First-principles data

formula, space group, case, functional, energy relative to the unstrained cell [meV/atom], "mean in-plane stress, positive in tension [GPa]"
Cd4ZnSTe4, R3m, "-1.5% biaxial strain in the (11-20) plane, other dimensions held", PET-MAD-S 1.6 (machine-learned potential), 4.607, -1.587